Computed values

Within RPBE, boron diffusion along the (001) Σ5 twist boundary in fcc Rh (remark: the same calculation in r2SCAN missed its lab check; may depend on the cell's width) is found to have an energy of the B interstitial relative to the lowest-energy B configuration there of 0.00 eV.